Within DD-RSH-CAM, scandium gallium bismuth sulfide (ScGaBi2S6) (Pm) is found to have a calculated electronic band gap of 1.62 eV.

ordered Sr0.5Ca1.5CdO3 (C2) was studied in M05, where its calculated electronic band gap equals 4.47 eV.

Within HSE06+D3(BJ), sudovikovite (platinum(IV) selenide) ([11-20]–[0001] shear strain: +1.5%) (remark: doubtful: it relaxed to a cell whose proportions differ from the given one's by over 8%) is found to have a calculated electronic band gap of 0.00 eV. Experimentally, PtSe2 (1T, P-3m1) has a band gap of 0.62 eV (film, bilayer, scanning tunneling spectroscopy).

barium lanthanum tantalum oxide (Ba2LaTaO6) (P21/c) was studied in DFT-HSE06, where its calculated electronic band gap equals 5.11 eV.

Within DSH, francium zinc arsenide (Fr4ZnAs2) (R-3m) is found to have a calculated electronic band gap of 1.33 eV.

Within DFT-HSE06, copper zinc germanide (Cu4ZnGe2) (P4/mmm) is found to have a calculated electronic band gap of 0.00 eV.

Within DFT-HSE06, Ti5Al (Cmmm) is found to have a calculated electronic band gap of 0.00 eV.

ordered In0.5Al0.5P0.75As0.25 (R3m) ((0001) in-plane biaxial strain of +3%) was studied in DD-r2SCANH, where its calculated electronic band gap equals 1.78 eV.